Calculated properties

SevenNet-0+D3(BJ) (machine-learned potential) predicts that CdLi₂SiSeSTe₂ (Cm, no. 8) has a bulk modulus B0 of 29 GPa.
DFT-PBEsol predicts that In5As3S3 (Pmm2) has a bulk modulus B0 of 32 GPa.
SevenNet-l3i5 (machine-learned potential) predicts that Cd₈S₂Te₅Se (P1, no. 1) has a bulk modulus B0 of 38 GPa.
DFT-PBEsol gives RhCsTe₂ (R-3m, no. 166) a bulk modulus B0 of 46 GPa.
SevenNet-0 (machine-learned potential) gives CuPt₂Co (P4/mmm, no. 123) a bulk modulus B0 of 176 GPa.
DFT-r2SCAN gives Ca₂MgNBi (P4/mmm, no. 123) a bulk modulus B0 of 65 GPa.
DFT-PBEsol predicts that SrZnInAl2 (Imm2) has a bulk modulus B0 of 56 GPa.
DFT-PBEsol gives AlGa₂AuIr₂Ti₃ (Amm2, no. 38) a bulk modulus B0 of 182 GPa.
PET-OMAD-S (machine-learned potential) predicts that AgPdYMg (F-43m, no. 216) has a bulk modulus B0 of 81 GPa.
PET-OMat-S (machine-learned potential) gives YAl₂Sr (Fm-3m, no. 225) a bulk modulus B0 of 44 GPa.
MACE-MPA-0 (machine-learned potential) predicts that ScBiS₃ (P2₁/m, no. 11) has a bulk modulus B0 of 34 GPa.
AM05 gives Zn₆Zr (Fm-3m, no. 225) a bulk modulus B0 of 74 GPa.